diffusion of the pair of substitutional P and a vacancy on Al sites along the Σ5 (310)[001] symmetric tilt grain boundary in CsCl-type RhAl
functional: DFT (PBEsol)
remark: not checked against measurements
segregation energy from the same defect in bulk RhAl (negative if bound): -1.43 eV